Calculated properties

| crystal | symmetry | functional | result |
|---|---|---|---|
| perovskite BaZrS3 | Pnma | r2SCAN+rVV10 | electrons per atom (filled shells, Ba 5p) 6.0; band centre from the valence band top (filled shells, Ba 5p) -11.84 eV; electrons per atom (filled shells, Zr 4d) 2.7; electrons per atom (filled shells, S 3p) 4.9; band centre from the valence band top (filled shells, S 3p) -1.86 eV |
| Y3Ru | Cmcm | r2SCAN meta-GGA | electrons per atom (filled shells, Y 4d) 2.0; band centre from the Fermi level (filled shells, Y 4d) -1.60 eV; electrons per atom (filled shells, Ru 4d) 7.6; band centre from the Fermi level (filled shells, Ru 4d) -2.06 eV |
| heteromorphite (Pb7Sb8S19) | - | r2SCAN+rVV10 | electrons per atom (filled shells, S 3p) 4.6; band centre from the valence band top (filled shells, S 3p) -2.49 eV |
| Y4Au9Al13 | No. 187 | r2SCAN meta-GGA | electrons per atom (filled shells, Y 4d) 2.1; band centre from the Fermi level (filled shells, Y 4d) -2.48 eV; electrons per atom (filled shells, Au 5d) 9.5; band centre from the Fermi level (filled shells, Au 5d) -6.01 eV; electrons per atom (filled shells, Al 3p) 2.4; band centre from the Fermi level (filled shells, Al 3p) -3.88 eV |